evGW0@r²SCAN predicts that scheelite-type BaWO4 in I41/a (-2% biaxial strain in the (001) plane) has a theoretical E_g^dir of 7.388 eV.

PET-OMat-S (machine-learned potential) predicts that NiAs-type barium oxide in P6₃/mmc (uniaxial strain ε = -1.2% along [11̄00]) has a strain energy of 0.669 meV per atom and a uniaxial stress σ (positive in tension) of -0.803 GPa.